We ran HSE06 on ferruccite (NaBF4) and found that its theoretical smallest direct gap is 10.80 eV.
We ran r2SCAN+U on CoVO4 (space group Imma) (NSP calculation) and found that its theoretical smallest direct gap is 1.87 eV.
We ran r2SCAN+D4 on IrTeCl (space group R3m) and found that its theoretical smallest direct gap is 1.93 eV.
We ran PBE on Ho2TmNbO7 (space group Cm) (remark: 4f levels left out) and found that its theoretical smallest direct gap is 2.88 eV.
When (H3O)Cl3 (space group Cm) is calculated with r2SCAN+D4, the theoretical smallest direct gap is 2.87 eV.
When LiSrVF6 (space group P-31c) is calculated with r2SCAN+U, the theoretical smallest direct gap is 1.89 eV.
When ZnAl2ZrN4 (space group P63mc) is calculated with r2SCAN, the theoretical smallest direct gap is 3.04 eV.
When Al0.40Ga0.60As (alloy, F-43m) is measured, the band gap is 1.92 eV (film, 296 K, band-edge photoluminescence peak energy, composition by AES). When Ga3Al2As5 (space group Cm) is calculated with HSE06, the theoretical smallest direct gap is 1.92 eV.
We ran HSE06 on KCaBiI6 (space group C2) and found that its theoretical smallest direct gap is 3.77 eV.
When Sr2LaTa3O11 (space group Immm) is calculated with HSE06, the theoretical smallest direct gap is 4.67 eV.
We ran HSE06 on BaS2 (space group C2/c) and found that its theoretical smallest direct gap is 2.75 eV.
When Li8O(BO3)2 (space group P-1) is calculated with r2SCAN, the theoretical smallest direct gap is 5.25 eV.
When Cs2WSe4 (space group Pnma) is calculated with HSE06, the theoretical smallest direct gap is 2.26 eV and the theoretical band gap with SOC is 2.23 eV.
We ran HSE06 on CsInBr4 (space group I-4) and found that its theoretical smallest direct gap is 4.28 eV.
When TbYCl6 (space group P-6) is calculated with HSE06 (remark: 4f levels left out), the theoretical smallest direct gap is 5.36 eV.
Experiment gives CsH (Fm-3m) a band gap of 4.4 eV (at zero pressure). We ran HSE06 on CsH (space group P63/mmc) and found that its theoretical smallest direct gap is 3.98 eV.